Computed values

According to LDA, AlVO4 [F-43m] has a Poisson's ratio (Hill) of 0.406, a longitudinal wave velocity of the polycrystalline aggregate of 8.238 km/s, a vt (polycrystal) of 3.283 km/s and a θD from elastic constants of 402.2 K. According to PBEsol, orthorhombic AgZnIn2 [Amm2, no. 38] has a Poisson's ratio (Hill) of 0.354, a longitudinal wave velocity of the polycrystalline aggregate of 3.313 km/s, a vt (polycrystal) of 1.576 km/s and a θD from elastic constants of 193.7 K. According to PBEsol, Y2PdGa [Amm2] has a Poisson's ratio (Hill) of 0.354, a longitudinal wave velocity of the polycrystalline aggregate of 4.128 km/s, a vt (polycrystal) of 1.961 km/s and a θD from elastic constants of 233.4 K. At the BEEF-vdW level, Ba4O3 [P-43m] shows a Poisson's ratio (Hill) of 0.359, a longitudinal wave velocity of the polycrystalline aggregate of 3.190 km/s, a vt (polycrystal) of 1.494 km/s and a θD from elastic constants of 156.7 K.